[r2SCAN] (1 1 0)-oriented TiHfCN surface (P4/mmm, #123), 8.9 Å thick: density of states within about 0.2 eV of the Fermi energy = 0.241 states/eV per atom
[r2SCAN] (0 1 0)-oriented NiCu5 surface (C2/m, #12), 5.4 Å thick (remark: doubtful): density of states within about 0.2 eV of the Fermi energy = 0.392 states/eV per atom
[PBE] (1 0 0)-oriented HfTiN2 surface (P4/nmm, #129), 7.8 Å thick: density of states within about 0.2 eV of the Fermi energy = 0.547 states/eV per atom
[PBE] TiSi, (010) film, ≈9 Å thick, Si → Al substitution at the outermost Si sites: density of states within about 0.2 eV of the Fermi energy = 0.821 states/eV per atom
[PBE] (11-20)-oriented Ge4SiC3 surface (P3m1, #156), 5.0 Å thick: density of states within about 0.2 eV of the Fermi energy = 0.271 states/eV per atom
[RPBE] (10-10)-oriented hcp Ru surface (P6_3/mmc, #194), 14.1 Å thick: density of states within about 0.2 eV of the Fermi energy = 1.298 states/eV per atom
[r2SCAN] (1 0 1)-oriented gamma-TiCu surface (P4/nmm, #129), 8.3 Å thick: density of states within about 0.2 eV of the Fermi energy = 0.895 states/eV per atom
[PBE] (0 0 1)-oriented EuS surface (Fm-3m, #225), 5.7 Å thick (remark: doubtful): density of states within about 0.2 eV of the Fermi energy = 0.577 states/eV per atom, spin polarization near EF = 90.63 %
[PBE] rock-salt LuBi (Fm-3m): density of states within about 0.2 eV of the Fermi energy = 0.144 states/eV per atom
[r2SCAN+rVV10] TiVW2N2 (Imm2), (100) surface, 6.3 Å film: density of states within about 0.2 eV of the Fermi energy = 0.643 states/eV per atom
[PBE] (0 0 1)-oriented Ni3Sn2Sb2 surface (C2/m, #12), 15.4 Å thick: density of states within about 0.2 eV of the Fermi energy = 0.507 states/eV per atom
[PBEsol] RuNiSi4 (P4/mmm), (101) surface, 15.9 Å film (remark: doubtful: the cells may differ in a second way, such as a distortion that only some of them made, so their differences needn't come from the stated change): density of states within about 0.2 eV of the Fermi energy = 0.320 states/eV per atom